Fe₂Ir₅Ni₂ (C2/m) by DFT-PBEsol (remark: not the ground state) → polycrystalline longitudinal elastic wave velocity v_l 5.293 km/s, transverse wave speed c_T in a polycrystalline solid 2.946 km/s, Debye temperature from elastic wave velocities 417.8 K
In₄SbP₃ (P4̄3m) by DFT-PBEsol → polycrystalline longitudinal elastic wave velocity v_l 4.312 km/s, transverse wave speed c_T in a polycrystalline solid 2.311 km/s, Debye temperature from elastic wave velocities 254.4 K